r2SCAN meta-GGA predicts that NaBH4 in P42/nmc has a B–H nearest-neighbor distance of 1.22 Å and a Na–H nearest-neighbor distance of 2.42 Å.

r2SCAN meta-GGA gives MgAuZn2 in #119 an Au–Zn nearest-neighbor distance of 2.79 Å, a Mg–Au nearest-neighbor distance of 2.79 Å and a Mg–Zn nearest-neighbor distance of 2.79 Å.

r2SCAN meta-GGA predicts that Ca3Ru4Ga4 in I-43m has a Ru–Ga nearest-neighbor distance of 2.41 Å and a Ca–Ga nearest-neighbor distance of 3.14 Å.

r2SCAN meta-GGA gives Ba2Ir2In in #15 a nearest-neighbour Ir–Ir distance of 2.51 Å, an Ir–In nearest-neighbor distance of 2.80 Å and a Ba–Ir nearest-neighbor distance of 3.21 Å.

r2SCAN meta-GGA predicts that RhAsTe in #29 has a Rh–As nearest-neighbor distance of 2.49 Å and an As–Te nearest-neighbor distance of 2.62 Å.

r2SCAN meta-GGA gives Rb2LiAgF6 in #225 a Li–F nearest-neighbor distance of 2.08 Å, an Ag–F nearest-neighbor distance of 2.09 Å and a Rb–F nearest-neighbor distance of 2.95 Å.

r²SCAN+rVV10 gives Fr2Mg2Te3 in #12 a Mg–Te nearest-neighbor distance of 2.70 Å and a Fr–Te nearest-neighbor distance of 3.76 Å.

r2SCAN meta-GGA predicts that Fr3IO5 in #63 has an I–O nearest-neighbor distance of 1.83 Å and a Fr–O nearest-neighbor distance of 3.01 Å.

r²SCAN+rVV10 gives C12H20N2OSi in #4 a H–C nearest-neighbor distance of 1.09 Å, a nearest-neighbour N–N distance of 1.24 Å, a C–O nearest-neighbor distance of 1.40 Å and a Si–O nearest-neighbor distance of 1.66 Å.

r2SCAN meta-GGA predicts that Co4Ir in #87 has a nearest-neighbour Co–Co distance of 2.50 Å and a Co–Ir nearest-neighbor distance of 2.55 Å.

r2SCAN meta-GGA predicts that YPtAuZn in #160 has a Pt–Zn nearest-neighbor distance of 2.59 Å, an Au–Zn nearest-neighbor distance of 2.75 Å and an Y–Pt nearest-neighbor distance of 2.96 Å.

r²SCAN+rVV10 gives K3La3USe8 in #166 a U–Se nearest-neighbor distance of 2.86 Å, a La–Se nearest-neighbor distance of 3.01 Å and a K–Se nearest-neighbor distance of 3.32 Å.